Calculated properties

Within DFT-LDA, Ti₂FeCo₂Ga [Cmcm] (remark: doubtful: it includes the strain energy of another functional's geometry) is found to have a ΔE_mix vs. P63/mmc Ti₂Fe₃Ga and P63/mmc Ti₂Co₃Ga of 25.11 meV per atom.